Calculated properties

* defect complex of an oxygen vacancy and an added nitrogen atom near the a-Al2O3/a-InGaZnO4 heterointerface, 1.6 Å deep in a-InGaZnO4, measured from interface 2: HSE06 (remark: one site in one model; a metastable level; this method missed its lab check) thermodynamic transition level ε(+1/0) relative to the valence band maximum of amorphous InGaZnO4 1.60 eV, thermodynamic transition level ε(0/-1) relative to the valence band maximum of amorphous InGaZnO4 1.61 eV
* O vacancy near the amorphous SiO2/amorphous InGaZnO4 interface (model 2), z = 4.4 Å into a-SiO2 (z = 0 at interface 2), bonding neighbors: 2 Si: HSE06 (remark: one site in one model; this method missed its lab check) thermodynamic transition level ε(+2/0) relative to the valence band maximum of amorphous InGaZnO4 1.62 eV, Ec − E(+2/0), amorphous InGaZnO4 1.00 eV, thermodynamic transition level ε(+2/0) relative to the valence band maximum of amorphous SiO2 2.59 eV, Ec − E(+2/0), amorphous SiO2 4.88 eV
* extra H atom at an interstitial site near the amorphous HfO2/amorphous InGaZnO4 interface, depth of 0.3 Å in amorphous HfO2 from interface 1, 1 O neighbor(s) in charge state +1, 1 In and 1 Zn neighbor(s) in charge state -1: HISS (remark: one site in one model; one charge is only metastable; its depth differs with its charge; the same calculation in HSE06 missed its lab check) thermodynamic transition level ε(+1/-1) relative to the valence band maximum of amorphous InGaZnO4 4.14 eV